[HSE06 hybrid DFT] amorphous WO3, P on O's site (remark: this method failed its lab check; a learned potential made the glass; the carrier often lies away from the defect): standard deviation of the (+1/0) charge transition level above the VBM across sites = 0.19 eV
[HSE06 hybrid DFT] amorphous La2Hf2O7, interstitial Cl (remark: this method failed its lab check; a learned potential made the glass): standard deviation of the (0/-1) charge transition level above the VBM across sites = 0.31 eV
[HSE06 hybrid DFT] a-SiO (atomic ratio Si:O = 33.3:66.7), Zn_Si (remark: this method failed its lab check; a learned potential made the glass; HSE06 spreads holes too much in silica): standard deviation of the (0/-1) charge transition level above the VBM across sites = 0.33 eV
[HSE06 hybrid DFT] a-HfO (atomic ratio Hf:O = 33.3:66.7), Pd_Hf (remark: this method failed its lab check; a learned potential made the glass): standard deviation of the (-2/-4) charge transition level above the VBM across sites = 0.36 eV
[HSE06 hybrid DFT] a-Si3N4, C_i (remark: this method failed its lab check in oxides; a learned potential made the glass): standard deviation of the (+1/-2) charge transition level above the VBM across sites = 0.30 eV
[HSE06 hybrid DFT] a-ZnSnO (atomic ratio Zn:Sn:O = 20:20:60), Co_i (remark: this method failed its lab check; a learned potential made the glass; often metastable): standard deviation of the (+4/+3) charge transition level above the VBM across sites = 0.46 eV
[HSE06 hybrid DFT] a-SnO (atomic ratio Sn:O = 33.3:66.7), Ag_i (remark: this method failed its lab check; a learned potential made the glass): standard deviation of the (+3/+2) charge transition level above the VBM across sites = 0.68 eV, standard deviation of the (+3/+1) charge transition level above the VBM across sites = 0.24 eV
[HSE06 hybrid DFT] a-AlO (atomic ratio Al:O = 40:60), Cr_Al (remark: this method failed its lab check; a learned potential made the glass; the carrier often lies away from the defect): standard deviation of the (+3/+1) charge transition level above the VBM across sites = 0.24 eV
[HSE06 hybrid DFT] a-SiNO (atomic ratio Si:N:O = 40:40:20), Ba_Si (remark: this method failed its lab check in oxides; a learned potential made the glass; the carrier often lies away from the defect): standard deviation of the (0/-2) charge transition level above the VBM across sites = 0.68 eV
[HSE06 hybrid DFT] a-ScO (atomic ratio Sc:O = 40:60), Cu_i (remark: this method failed its lab check; a learned potential made the glass): standard deviation of the (+3/+2) charge transition level above the VBM across sites = 0.55 eV, standard deviation of the (+3/+1) charge transition level above the VBM across sites = 0.27 eV
[HSE06 hybrid DFT] a-LaAlO (atomic ratio La:Al:O = 20:20:60), Cl_i (remark: this method failed its lab check; a learned potential made the glass): standard deviation of the (0/-1) charge transition level above the VBM across sites = 0.34 eV
[HSE06 hybrid DFT] a-YO (atomic ratio Y:O = 40:60), Ta_Y (remark: this method failed its lab check; a learned potential made the glass): standard deviation of the (+1/0) charge transition level above the VBM across sites = 0.21 eV, standard deviation of the (0/-1) charge transition level above the VBM across sites = 0.20 eV, standard deviation of the (+2/0) charge transition level above the VBM across sites = 0.18 eV